Calculated properties

compound	space group	case	method	remark	result
hexagonal Pt5In	No. 189	+1.6% biaxial strain in the (0001) plane, other dimensions held	PET-OMat-S (machine-learned potential)	-	strain-induced change in total energy 11.04 meV/atom; avg. in-plane stress (+ = tension) 6.428 GPa
Sc4PSe3	Pm-3m	+1% biaxial strain in the (111) plane	HSE03	-	strain-induced change in total energy 1.793 meV/atom; avg. in-plane stress (+ = tension) 1.434 GPa
CaMn2P2	P-3m1	+1.5% uniaxial strain along [0001]	HISS	doubtful	strain-induced change in total energy 1.312 meV/atom; uniaxial stress σ (positive in tension) 1.391 GPa
half-Heusler HfPtGe	No. 216	+1.6% biaxial strain in the (111) plane	GGA-PBEsol	-	strain-induced change in total energy 7.979 meV/atom; avg. in-plane stress (+ = tension) 4.489 GPa